Within r2SCAN+rVV10, the reaction Ti-O + NH3 → Ti-NH2 + H-O of one molecule with one Ti-O bond in amorphous TiSi2O6 (at the bond with the lowest transition state found) (remark: barely checked against measurements; a learned potential made the glass; probably about 0.2 eV too low, to judge by coupled cluster on molecules; the search is unsure in glasses with a metal; a higher saddle may lie on the way) is found to have a transition-state energy above the molecule's lowest state beside the bond of 1.03 eV.
The reaction N-H* + B(NMe2)3 → N-B(NMe2)2* + HNMe2 (first ligand exchange) on β-Si3N4(0001) with 6.0 NH2 and 6.0 NH per nm² (1.50 nm² cell) was studied in HSE06-D3(BJ)//r2SCAN+rVV10 with a ωB97M-V cluster correction (remark: r2SCAN+rVV10 missed its lab check on barriers), where its E_a (from the adsorbed state) equals 2.18 eV, its saddle-point energy relative to the reactant asymptote equals 1.39 eV, its reverse activation energy relative to the adsorbed products equals 1.84 eV and its overall barrier for reaction and desorption, taken as the largest uphill energy difference from any earlier to any later state equals 2.18 eV.
The ligand transfer F* + AlCl2(CH3) → Cl* + AlFCl(CH3), which hands Cl to a top Al atom (originally bonded to 4 F and 2 O) on amorphous AlOF (1.39 nm² cell) was studied in r2SCAN+rVV10 (remark: this method missed its lab check on barriers; a lower path may exist; one site of one small amorphous model; the barrier may be largely the molecule's release from another site; the starting site has a lower form), where its intrinsic activation energy (relative to the adsorbed reactant) equals 1.36 eV, its saddle-point energy relative to the separated reactants equals -0.38 eV and its reverse activation energy from the adsorbed products equals 1.11 eV.
Within rev-vdW-DF2//r2SCAN+rVV10, the etch step (*Si)2(*SiH)SiF + HF(g) + H2O(g) → (*Si)(*SiH)SiF2 + *SiH + H2O(g) (HF breaking the Si-Si back bond, with H2O as the proton's relay; doped with P; P in place of a subsurface Si, two bonds from the site) on hydrogen-passivated Si(100)-2×1 surface with one hydrogen atom on each dimer atom (1.18 nm² cell) (remark: r2SCAN+rVV10 missed its lab check on barriers; a state is metallic, and so sensitive to the k-mesh; for very heavy doping, and the dopant's effect is uncertain by about 0.1 eV) is found to have an energy barrier from the adsorbed reactants to the transition state of 1.20 eV and a saddle-point energy relative to the separated-reactant asymptote of 0.33 eV.
The reaction Hf-O + NH3 → Hf-NH2 + H-O of one molecule with one Hf-O bond in non-crystalline HfAl2O5 (at one 3.89 Å bond picked for a low transition state, with the attacked Hf bonded to 6 O, and the leaving O to 1 Al and 2 Hf at angles of 64°, 67° and 134° to the bond) was studied in r2SCAN+rVV10 (remark: barely checked against measurements; a learned potential made the glass; other bonds change too; probably about 0.2 eV too low, to judge by coupled cluster on molecules; the search is unsure in glasses with a metal; the attacked bond doesn't fully break; a higher saddle may lie on the way), where its transition-state energy above the molecule's lowest state beside the bond equals 0.47 eV.
Within r2SCAN+rVV10, the ligand transfer Cl* + Hhfac → hfac* + HCl, which hands hfac to a top Ga atom (originally bonded to 3 N and 2 Cl) on GaN(0001), with three Cl for every four top Ga atoms (1.05 nm² cell) (remark: this method missed its lab check on barriers; a higher saddle may lie on the way; a lower path may exist; the polar slab has an unscreened field) is found to have an intrinsic activation energy (relative to the adsorbed reactant) of 1.21 eV and a saddle-point energy relative to the separated reactants of 0.72 eV.
The etch step (*NH)(*O)SiF2 + HF(g) → (*NH)SiF3 + *OH (HF breaking the Si-O back bond; once the site has reacted with 1 HF) on a-Si2N2O slab carrying 1.7 NH2, 3.4 OH and 3.4 NH per nm² of surface (at the Si that starts bonded to F at 1.58, F at 1.60, O at 1.62 and N at 1.68 Å, whose 1.62 Å bond breaks, 1.18 nm² cell) was studied in rev-vdW-DF2//r2SCAN+rVV10 (remark: r2SCAN+rVV10 missed its lab check on barriers; a higher saddle may lie on the way; its edge-sharing tetrahedra may be unusually reactive; one patch of a glass that a learned potential made; one site of one small amorphous model; the surface is metastable, as it has a lower form), where its energy barrier from the adsorbed reactants to the transition state equals 1.83 eV, its saddle-point energy relative to the separated-reactant asymptote equals 0.84 eV and its backward activation energy E_a,b equals 1.03 eV.
The etch step *AlCl + Cl2(g) → *AlCl-Cl + Cl (on 1 Al), where Cl is shared with Al (Cl2 splitting its Cl-Cl bond; once the site has reacted with 1 Cl2) on clean AlN(10-10) (0.93 nm² cell) was studied in RPBE//r2SCAN+rVV10 (remark: not checked against measurements; a higher saddle may lie on the way; a lower path may exist; a spin crossing wasn't calculated; the saddle covers only a later part of the step), where its energy barrier measured from the path's initial state equals 0.02 eV and its saddle-point energy relative to the separated-reactant asymptote equals -2.00 eV.
The ligand transfer Cl* + Hacnac → acnac* + HCl (acnac = 4-iminopent-2-en-2-olate), which hands acnac to a top Mg atom (originally bonded to 5 Cl) on (10-14) facet of MgCl2 (1.56 nm² cell) was studied in HSE06-D3(BJ)//r2SCAN+rVV10 (remark: r2SCAN+rVV10 missed its lab check on barriers), where its intrinsic activation energy (relative to the adsorbed reactant) equals 1.75 eV, its saddle-point energy relative to the separated reactants equals 0.24 eV and its reverse activation energy from the adsorbed products equals 0.11 eV.
Within HSE06-D3(BJ)//r2SCAN+rVV10, the reaction CH2CH(CH3)2* → H* + CH2C(CH3)2(g) (β-hydride elimination; the group's β H atom goes to a surface Ge atom that is two bonds from its site) at the two atoms of one dimer (Ge-CH2CH(CH3)2 and Ge-H) on otherwise bare Ge(001)-(2×1) (2.56 nm² cell) (remark: not checked against measurements) is found to have a ΔE‡ of 1.61 eV, a reverse activation energy from the adsorbed products of 0.69 eV and an energetic span of the reaction path, desorption included (largest rise from any state to a later one) of 1.96 eV.
Within r2SCAN+rVV10, the reaction Ga(C2H5)2* → GaC2H5* + H* + C2H4(g) (β-hydride elimination; the group's β H atom goes to a surface Ga atom that is three or more bonds from its site) at two bonded surface atoms (Ga-H and P-Ga(C2H5)2) on otherwise adsorbate-free GaP(110) (1.25 nm² cell) (remark: not checked against measurements) is found to have a reaction barrier of 1.24 eV, a reverse activation energy relative to the adsorbed products of 0.49 eV and an overall barrier for reaction and desorption, taken as the largest uphill energy difference from any earlier to any later state of 1.42 eV.
The etch step (*Ge)2(*SiH)GeH + I(g) → (*Ge)2(*SiH)Ge• + HI(g) (I• taking H) on Si0.5Ge0.5(100)-(2×1) surface, each dimer atom capped by one H (1.22 nm² cell) was studied in HSE06-D3(BJ)//r2SCAN+rVV10 with a ωB97M-V cluster correction (remark: r2SCAN+rVV10 missed its lab check on barriers; a barrierless path may exist; a lower path may exist; no saddle was found; one random arrangement of the alloy; semilocal DFT tends to lower or remove radicals' barriers), where its intrinsic activation energy (relative to the adsorbed reactant) equals 0.26 eV.
Within HSE06-D3(BJ)//r2SCAN+rVV10, the reaction Cl* + H* → HCl(g) (recombinative desorption) at two top atoms that face each other across a trough (In-Cl and P-H) on otherwise clean InP(110) (1.47 nm² cell) (remark: r2SCAN+rVV10 missed its lab check on barriers; the saddle may be that of another motion) is found to have a ΔE‡ of 1.02 eV, a reverse activation energy from the adsorbed products of 0.01 eV and an energetic span of the reaction path, desorption included (largest rise from any state to a later one) of 1.40 eV.
The etch step F2(g) → F (on 1 Ge) + F (on 1 O) (F2 breaking its F-F bond) on bare rutile GeO2(110) (1.07 nm² cell) was studied in r2SCAN+rVV10 (remark: not checked against measurements; no saddle was found; sensitive to the slab's thickness; the barrier from the intact adsorbed state is unknown), where its energy barrier measured from the path's initial state equals 0.00 eV.
The reaction TiCl3* → TiCl2* + Cl* (further dissociation; following TiCl4 → TiCl3* + Cl*; the grafted Ti is bonded to two O of the surface) on bare (10-10)-oriented wurtzite ZnO substrate (1.34 nm² cell) was studied in r2SCAN+rVV10 (remark: not checked against measurements), where its ΔE‡ equals 0.34 eV and its ΔE‡_rev equals 0.98 eV.
The ligand transfer F* + SiBr(CH3)3 → Br* + SiF(CH3)3, which hands Br to a top Si atom (originally bonded to 3 O and 1 F) on α-cristobalite SiO2(101) with 4.9 F per nm² (1.63 nm² cell) was studied in RPBE//r2SCAN+rVV10 (remark: r2SCAN+rVV10 missed its lab check on barriers), where its intrinsic activation energy (relative to the adsorbed reactant) equals 2.08 eV, its saddle-point energy relative to the separated reactants equals 2.34 eV, its reverse activation energy from the adsorbed products equals 1.91 eV and its effective barrier including desorption, defined as the largest rise from any state to a later state equals 2.34 eV.
The reaction O-H* + SiH3(NiPr2) → O-SiH3* + HNiPr2 (first ligand exchange) on bixbyite In2O3(111) with a bridging hydroxyl coverage of 3.4 OH/nm² (1.78 nm² cell) was studied in ωB97M-V//r2SCAN+rVV10 (remark: r2SCAN+rVV10 missed its lab check on barriers; a barrierless path may exist; a lower path may exist; the saddle may be that of another motion), where its activation barrier from the adsorbed state equals 0.37 eV, its ΔE_TS with reactants at infinite separation as reference equals -0.48 eV and its reverse activation energy from the adsorbed products equals 0.73 eV.
The reaction O-H* + TiI4 → O-TiI3* + HI (first ligand exchange) on α-Al2O3(0001) hydroxylated to 15.3 bridging OH/nm² (1.37 nm² cell) was studied in r2SCAN+rVV10 (remark: this method missed its lab check on barriers; a higher saddle may lie on the way), where its E_a (from the adsorbed state) equals 1.48 eV, its saddle-point energy relative to the reactant asymptote equals -0.14 eV, its backward barrier from an intermediate equals 1.41 eV and its overall barrier for reaction and desorption, taken as the largest uphill energy difference from any earlier to any later state equals 1.48 eV.
The reaction H2O(g) + H* → OH* + H2(g) (exchange with a surface group; the molecule's H atom bonds to the surface group's H atom, and the rest of the molecule stays on the surface) at a surface In atom on H-covered InN(0001) (H on three top atoms in four, 1.30 nm² cell) was studied in RPBE//r2SCAN+rVV10 (remark: not checked against measurements), where its activation barrier from the adsorbed state equals 0.63 eV, its ΔE_TS with reactants at infinite separation as reference equals 0.07 eV and its reverse activation energy from the adsorbed products equals 0.27 eV.
Within r2SCAN on r2SCAN+rVV10 geometries, the reaction Hf-O + H2 → Hf-H + H-O of one molecule with one Hf-O bond in non-crystalline Hf2Si2O5N2 (at one 2.17 Å bond picked as typical, with the attacked Hf bonded to 6 O and 1 N, and the leaving O to 1 Si and 2 Hf at angles of 98° and 121° to the bond) (remark: barely checked against measurements; a learned potential made the glass; other bonds change too; probably about 0.2 eV too low, to judge by coupled cluster on molecules; the search is unsure in glasses with a metal; includes the molecule's move from another atom, where it may react more easily; the attacked bond doesn't fully break) is found to have a transition-state energy above the molecule's lowest state beside the bond of 1.57 eV.
Within rev-vdW-DF2 on r2SCAN+rVV10 geometries, the reaction Si-OH + CH3OH → Si-OCH3 + H2O of one molecule with one Si-OH bond in amorphous SiO2 with one OH group per six Si atoms (Si36O75H6 model) (at one 1.61 Å bond picked for a low transition state, with the attacked Si bonded to 4 O, and the leaving O to 1 H and 1 Si at an angle of 121° to the bond) (remark: barely checked against measurements; the glass is a bond-switching model; probably about 0.2 eV too low, to judge by coupled cluster on molecules; the highest of 2 saddles) is found to have a transition-state energy above the molecule's lowest state beside the bond of 1.14 eV.
Within HSE06-D3(BJ)//r2SCAN+rVV10, the etch step O2(g) → O (on 1 Mo and 1 S) + O (on 3 Mo) (O2 breaking its O-O bond) on single-layer MoS2 with 1 of every 16 top-layer S atoms removed (1.40 nm² cell) (remark: not checked against measurements; a lower path may exist; a spin crossing wasn't calculated) is found to have an energy barrier from the adsorbed reactants to the transition state of 1.38 eV, a saddle-point energy relative to the separated-reactant asymptote of -0.67 eV and a backward activation energy E_a,b of 2.97 eV.
Within RPBE//r2SCAN+rVV10, the reaction H2 → H* + H* (dissociative adsorption) on pristine GaAs(110) surface (1.35 nm² cell) (remark: r2SCAN+rVV10 missed its lab check on barriers) is found to have an activation barrier from the adsorbed state of 1.38 eV, a ΔE_TS with reactants at infinite separation as reference of 1.45 eV, a ΔE‡_rev of 0.75 eV and an energetic span of the reaction path (largest rise from any state to a later one) of 1.45 eV.
Within r2SCAN on r2SCAN+rVV10 geometries, the reaction La-O + CH3OH → La-OCH3 + H-O of one molecule with one La-O bond in non-crystalline La2Si2O7 (at the bond with the lowest transition state found) (remark: barely checked against measurements; a learned potential made the glass; probably about 0.2 eV too low, to judge by coupled cluster on molecules; the search is unsure in glasses with a metal; the molecule may have easier ways to react) is found to have a transition-state energy above the molecule's lowest state beside the bond of 0.43 eV.
The reaction Si-CH3 + HBr → Si-Br + CH4 of one molecule with one Si-CH3 bond in porous OSG (SiCOH) network of composition Si27C18O45H54 with three Si atoms for every two methyl groups (at the bond with the lowest transition state found) was studied in r2SCAN+rVV10 (remark: barely checked against measurements; the glass is a bond-switching model; probably about 0.2 eV too low, to judge by coupled cluster on molecules), where its transition-state energy above the molecule's lowest state beside the bond equals 1.66 eV.
Within rev-vdW-DF2//r2SCAN+rVV10, the etch step *NH + HF(g) → F (on 1 Ti) + *NH-H (HF splitting its H-F bond) on TiN(111), with a full layer of NH in the places of the next N (0.93 nm² cell) (remark: not checked against measurements; a lower path may exist; a surface atom is also pulled from its site) is found to have an intrinsic activation energy (relative to the adsorbed reactant) of 0.76 eV, a saddle-point energy relative to the separated reactants of 0.34 eV and an activation barrier in the reverse direction of 0.64 eV.
The reaction Al-O + CH3OH → Al-OCH3 + H-O of one molecule with one Al-O bond in non-crystalline LaAlO3 (at one 1.81 Å bond picked as typical, with the attacked Al bonded to 4 O, and the leaving O to 2 Al and 2 La at angles of 94°, 97° and 158° to the bond) was studied in r2SCAN+rVV10 (remark: barely checked against measurements; a learned potential made the glass; other bonds change too; probably about 0.2 eV too low, to judge by coupled cluster on molecules; the search is unsure in glasses with a metal; includes the molecule's move from another atom, where it may react more easily; the attacked bond doesn't fully break), where its transition-state energy above the molecule's lowest state beside the bond equals 1.10 eV.
The etch step *OH + *OH → *O + H2O(g) (H2O forming from OH and a neighbouring OH; once the site has reacted with 2 HF) on pristine IrO2(110) surface (1.20 nm² cell) was studied in r2SCAN+rVV10 (remark: not checked against measurements; the initial surface may have a lower form), where its kinetic barrier equals 2.71 eV.
Within PBE0-D3(BJ) on r2SCAN+rVV10 geometries, the reaction Mg-O + HF → Mg-F + H-O of one molecule with one Mg-O bond in amorphous MgAl2O4 (at one 1.96 Å bond picked for a low transition state, with the attacked Mg bonded to 5 O, and the leaving O to 2 Al and 1 Mg at angles of 109° and 133° to the bond) (remark: barely checked against measurements; a learned potential made the glass; other bonds change too; probably about 0.2 eV too low, to judge by coupled cluster on molecules; the search is unsure in glasses with a metal; includes the molecule's move from another atom, where it may react more easily; the attacked bond doesn't fully break) is found to have a transition-state energy above the molecule's lowest state beside the bond of 0.28 eV.
Within rev-vdW-DF2//r2SCAN+rVV10, the etch step CF4(g) → CF3 (near the surface, with no covalent bond to it) + F (on 3 Co) (CF4 breaking its C-F bond) on bare Co(0001) (0.84 nm² cell) (remark: not checked against measurements) is found to have an intrinsic activation energy (relative to the adsorbed reactant) of 1.49 eV, a saddle-point energy relative to the separated reactants of 1.36 eV, an activation barrier in the reverse direction of 0.08 eV and an effective barrier, defined as the largest rise from any state to a later state of 1.49 eV.
The reaction O-GaEt2* + N2O → O-GaEt(OEt)* + N2 (oxidant's insertion; following O-H* + GaEt3 → O-GaEt2* + C2H6; the grafted Ga is bonded to one O and one OH of the surface) on hydroxylated β-Ga2O3(010), with 5.8 terminal OH and 5.8 bridging OH per nm² (1.37 nm² cell) was studied in RPBE//r2SCAN+rVV10 (remark: not checked against measurements), where its activation barrier from the adsorbed state equals 1.86 eV, its ΔE_TS with reactants at infinite separation as reference equals 2.16 eV, its reverse activation energy from the adsorbed products equals 4.84 eV and its energetic span of the reaction path, desorption included (largest rise from any state to a later one) equals 2.16 eV.
The etch step CH2F2(g) → CH2F (on 1 O and 1 Y) + F (on 3 Y) (CH2F2 breaking its C-F bond) on bare bixbyite Y2O3(111) (1.94 nm² cell) was studied in r2SCAN+rVV10 (remark: not checked against measurements), where its energy barrier from the adsorbed reactants to the transition state equals 1.58 eV, its saddle-point energy relative to the separated-reactant asymptote equals 0.68 eV and its backward activation energy E_a,b equals 4.07 eV.